## InGaZnO4 in the amorphous state, 24 Ga atoms, quenched structure 4, no defects
r2SCAN results
remark: not checked against measurements; a learned potential made the glass
standard deviation of the initial-state Ga 1s core-level shift across atoms: 0.17 eV
most negative Ga 1s core-level binding-energy shift from the average (initial-state approximation): -0.45 eV
largest upward shift of the Ga 1s core-level binding energy from its site-averaged value (initial-state model): 0.33 eV